P on Si's site next to interstitial H in α-quartz SiO2 [P3221] (charge 0, atom: O with 1 Si at 1.61 Å and 1 P at 1.67 Å, 1.7 Å from the defect) was studied in r2SCAN ΔSCF (remark: such values missed their lab check), where its O 1s binding energy shift with respect to the pristine bulk equals -0.56 eV, its O 1s BE shift due to initial-state effects, relative to the perfect lattice equals -0.37 eV and its core-hole screening component of the oxygen 1s XPS chemical shift vs. the defect-free crystal equals -0.19 eV.

Within HSE06 ΔSCF on r2SCAN geometries, an O atom (of a hydroxyl; neighbours Zn at 1.96 Å (which has 4 O), In at 2.11 Å (6 O); H at 0.985 Å; 0.98 Å from the defect) at an O vacancy holding two H (charge +2; as one H on metal and a hydroxyl; the missing O was bonded to 2 Ga and 1 Zn; nearest metals Ga at 1.7 Å, Zn at 1.9 Å, Ga at 2.5 Å, Ga at 3.1 Å and In at 3.5 Å) in amorphous indium gallium zinc oxide with an atomic ratio of In:Ga:Zn = 1:3:2 (remark: a learned potential made the glass; without the cell's charged background, about 0.2 eV higher per unit of positive charge) is found to have a core-electron binding energy shift ΔCEBE of O 1s from the O mean in the defect-free film of 1.03 eV.

An O atom (neighbours Ga at 1.81 Å (which has 4 O), Zn at 2.04 Å (4 O), In at 2.13 Å (5 O)) in amorphous indium gallium zinc oxide with an atomic ratio of In:Ga:Zn = 1:1:2 (undefected host, quenched structure no. 2) was studied in r2SCAN ΔSCF (remark: not checked against measurements; a learned potential made the glass), where its core-electron binding energy shift ΔCEBE of O 1s from the O mean in the defect-free film equals -0.44 eV.

A missing O atom neighboring a substitutional Ge impurity at the Al site in α-aluminum oxide (charge +1, atom: O with 3 Al at 1.87 to 1.98 Å and 1 Ge at 1.91 Å, 1.9 Å from the defect) was studied in r2SCAN ΔSCF (remark: such values missed their lab check), where its O 1s binding energy shift with respect to the pristine bulk equals 0.41 eV, its O 1s BE shift due to initial-state effects, relative to the perfect lattice equals 0.89 eV and its core-hole screening component of the oxygen 1s XPS chemical shift vs. the defect-free crystal equals -0.48 eV.

An O atom (in CO; bonded to C) of reacted CoCp(CO)2 (split into C6H5CoO (on Ru) and CO (on Ru)) on bare Ru(0001) surface (surface concentration Γ = 0.99 nm⁻²) was studied in PBEsol ΔSCF on r2SCAN+rVV10 geometries (remark: not checked against measurements; other products may be lower), where its core-level O 1s binding-energy shift (relative to O bonded to C in gaseous CoCp(CO)2, after adding the adsorbate-free surface's work function) equals -2.05 eV.

Within r2SCAN ΔSCF, an O atom (neighbours Zn at 1.87 Å (which has 4 O), In at 2.03 Å (4 O), In at 2.05 Å (5 O); 2.51 Å from the defect) at an O vacancy holding one H (charge +1; as H on metal; the missing O was bonded to 3 In; nearest metals In at 2.2 Å, In at 2.2 Å, In at 3.0 Å, Zn at 3.2 Å and In at 3.7 Å) in reduced-density amorphous InGaZnO4 (ρ = 4.75 g cm⁻³) (remark: not checked against measurements; a learned potential made the glass; without the cell's charged background, about 0.2 eV higher per unit of positive charge) is found to have a core-electron binding energy shift ΔCEBE of O 1s from the O mean in the defect-free film of -0.07 eV.

A titanium–oxygen divacancy in anatase (titanium dioxide) (charge -2, atom: O with 2 Ti at 1.82 Å, 2.0 Å from the defect) was studied in PBEsol ΔSCF on r2SCAN geometries (remark: such values missed their lab check; HSE06 may give another structure), where its O 1s binding energy shift with respect to the pristine bulk equals -0.52 eV.

Within PBEsol ΔSCF on r2SCAN geometries, interstitial O neighboring a substitutional Si impurity at the Hf site in ordered Hf0.5Zr0.5O2 [Pc] (polar orthorhombic phase, Hf and Zr in alternate (001) planes, charge +2, on the O site with 2 Hf at 2.13 to 2.25 Å and 2 Zr at 2.13 to 2.26 Å, atom: O with 1 O at 1.48 Å, 1 Hf at 2.06 Å and 1 Zr at 2.21 Å, part of the defect) (remark: such values missed their lab check) is found to have an O 1s core-level binding energy shift relative to the average over O sites in the perfect crystal of 2.53 eV.